Computed values

β1-NiZn [P4/mmm] by RPBE//rev-vdW-DF2 (remark: not checked against measurements) → enthalpy of formation at 298 K (harmonic approximation) -0.234 eV/atom
the reaction CH3N* → CH2N* + H* on W(110) by rev-vdW-DF2 → d_TS(C-H), breaking bond 1.56 angstrom, transition-state imaginary-mode wavenumber with immobile slab atoms, sign dropped 936 cm^-1, net QTAIM charge on the adsorbate in the transition state -1.05 e, zero-point vibrational energy correction to the forward reaction barrier -0.13 eV